{"compound": "amorphous InGaZnO4", "system": "O atom (bonded to 2 In, 1 Ga and 1 Zn; 3.11 Å from the defect) at an O vacancy holding two H (charge +2; as one H on metal and a hydroxyl; the missing O was bonded to 2 In, 1 Ga and 1 Zn; nearest metals Ga at 2.0 Å, In at 2.2 Å, Zn at 2.5 Å, In at 2.5 Å and Zn at 3.2 Å)", "method": "LAK on r2SCAN geometries", "remark": "such values missed their lab check; a learned potential made the glass", "quadrupole coupling C_Q of ¹⁷O [MHz]": -1.52}